First-principles data

- Sc5Se8 (C2/m): DFT (r2SCAN) phonon-limited electrical resistivity at 300 K in the lowest-resistivity direction 60.84 micro-ohm cm